- Li7Mn5O12 in P2/m, -1% equibiaxial strain in (100): GGA-PBEsol V/N 8.0 Å³ per atom
- Cu2Co3PtAl2 in Pmmm: GGA-PBEsol (remark: doubtful: it relaxed to a cell whose proportions differ from the given one's by over 8%) density of electronic states g(E) within roughly 0.2 eV on either side of the Fermi level 0.820 states/eV per atom, degree of spin polarisation around E_F -56.20 %, largest on-site spin moment 1.468 Bohr magnetons
- Li2Lu2Pd2PbSi in R3m: PET-OMat-S (machine-learned potential) (remark: without LO-TO splitting) maximum zone-center phonon frequency (no LO-TO splitting) 380 cm-1
- Mo3S4Te2 in P3m1, -1% equibiaxial strain in (0001): HSE06+D3(BJ) strain energy E_s 3.524 meV atom⁻¹, ⟨σ_∥⟩ (tension positive) -2.828 GPa
- YRuPd in Imma: PET-OMat-S (machine-learned potential) bulk modulus 134 GPa
- Cu2Al3 in P-3m1, +0.8% equibiaxial strain in (10-10): r²SCAN V/N 14.7 Å³ per atom
- potassium cyanide in Cc: HSE06+BSE median energy of optical transitions 9.444 eV
- SrV2O5 in Pmmn: HSE electron band mass 1.70 m0